Q: What does rev-vdW-DF2 on r²SCAN+rVV10 geometries give for the reaction Si-N + CH3OH → Si-OCH3 + H-N of one molecule with one Si-N bond in amorphous SiBCN with 8 at.% H (Si₂₈B₂₄N₅₄C₈H₁₀ model) (at one 1.77 Å bond picked for a low transition state, with the attacked Si bonded to 3 N and 1 C, and the leaving N to 1 H, 1 B and 1 Si at angles of 108° and 146° to the bond) (remark: barely checked against measurements; the glass is a bond-switching model; other bonds change too; this glass's gap and easiest reactions may be those of defects; probably about 0.2 eV too low, to judge by coupled cluster on molecules)?
A: The transition-state energy relative to the gas-phase molecule and pristine glass is -0.12 eV and the barrier height from the molecule's lowest-energy configuration adjacent to the bond is 0.24 eV.

Q: What does r²SCAN on r²SCAN+rVV10 geometries give for the reaction B-N + H2S → B-SH + H-N of one molecule with one B-N bond in a-BN with sp² hybridization (on average for 3 bonds taken as representative) (remark: barely checked against measurements; the glass is a bond-switching model; probably about 0.2 eV too low, to judge by coupled cluster on molecules; at some sites the attacked bond doesn't fully break; at some sites a higher saddle may lie on the way)?
A: The transition-state energy relative to the gas-phase molecule and pristine glass is 2.42 eV and the barrier height from the molecule's lowest-energy configuration adjacent to the bond is 2.22 eV.

Q: What does rev-vdW-DF2 on r²SCAN+rVV10 geometries give for the reaction Si-O + H2 → Si-H + H-O of one molecule with one Si-O bond in low-density a-SiO₂ (one site chosen for a low-lying TS, d(Si–O) = 1.63 Å, ∠Si–O–Si = 125°, 4 O on the attacked Si, 2 Si on the leaving O) (remark: barely checked against measurements; the glass is a bond-switching model; probably about 0.2 eV too low, to judge by coupled cluster on molecules)?
A: The transition-state energy relative to the gas-phase molecule and pristine glass is 1.94 eV and the barrier height from the molecule's lowest-energy configuration adjacent to the bond is 2.06 eV.

Task: estimate the r²SCAN+rVV10 result for the reaction Si-CH3 + H2S → Si-SH + CH4 of one molecule with one Si-CH3 bond in low-k organosilicate glass (SiCOH) with a 1:1 CH3:Si ratio (Si₂₂C₂₂O₃₃H₆₆ supercell) (minimum from a search over such bonds) (remark: barely checked against measurements; the glass is a bond-switching model; probably about 0.2 eV too low, to judge by coupled cluster on molecules).
Answer: transition-state energy relative to the gas-phase molecule and pristine glass 1.82 eV

Task: estimate the r²SCAN+rVV10 result for the reaction Ge-S + HCl → Ge-Cl + H-S of one molecule with one Ge-S bond in GeS₂ in the amorphous state (one site chosen for a low-lying TS, d(Ge–S) = 2.34 Å, ∠Ge–S–Ge = 83°, 2 S on the attacked Ge, 2 Ge on the leaving S) (remark: barely checked against measurements; a learned potential made the glass; probably about 0.2 eV too low, to judge by coupled cluster on molecules).
Answer: transition-state energy relative to the gas-phase molecule and pristine glass 0.10 eV and barrier height from the molecule's lowest-energy configuration adjacent to the bond 0.19 eV

Q: What does PBE0-D3(BJ) on r²SCAN+rVV10 geometries give for the reaction Te-O + H2O → Te-OH + H-O of one molecule with one Te-O bond in TeO₂ in the amorphous state (single typical site: bond length 2.13 Å, Te under attack with 4 O neighbors, departing O with 2 Te neighbors and a bond angle of 132°) (remark: barely checked against measurements; a learned potential made the glass; probably about 0.2 eV too low, to judge by coupled cluster on molecules)?
A: The transition-state energy relative to the gas-phase molecule and pristine glass is 1.12 eV.

Q: What does r²SCAN+rVV10 give for the reaction Si-H + HCl → Si-Cl + H2 of one molecule with one Si-H bond in hydrogenated amorphous silicon, with 10% H (modelled as H12Si108) (lowest found in a search over such bonds) (remark: barely checked against measurements; a learned potential made the glass; some cells of the glass have a lower form; probably about 0.2 eV too low, to judge by coupled cluster on molecules; a higher saddle may lie on the way)?
A: The transition-state energy relative to the gas-phase molecule and pristine glass is 0.59 eV.

Task: estimate the r²SCAN+rVV10 result for the reaction Si-CH3 + HBr → Si-Br + CH4 of one molecule with one Si-CH3 bond in amorphous carbon-doped silicon oxide (SiCOH) with a methyl/Si molar ratio of one third (represented by Si₃₀C₁₀O₅₅H₃₀) (minimum from a search over such bonds) (remark: barely checked against measurements; the glass is a bond-switching model; probably about 0.2 eV too low, to judge by coupled cluster on molecules).
Answer: transition-state energy relative to the gas-phase molecule and pristine glass 1.31 eV